Calculated properties

[HSE] Zr3NbBi, (001) film, about 11 Å thick (on the ordered crystal's own axes): density of states within about 0.2 eV of the Fermi energy = 0.963 states/eV per atom
[HSE] Cu4Hf3Si2(10-10) surface [P-62m, hexagonal], t_film = 21.6 Å: work function φ = 3.44 eV
[r2SCAN-L] wolframite-type gallium tantalate, Al on the Ta site, site fraction 1/4 (remark: doubtful: it includes the strain energy of another functional's geometry): ΔE_sub = 4.76 eV
[GGA-PBEsol] UAsS [P4/nmm], (001) surface, 7.9 Å film: density of states within about 0.2 eV of the Fermi energy = 1.897 states/eV per atom, spin polarisation near the Fermi level = 82.85 %, max. atomic spin moment m_s = 2.048 Bohr magnetons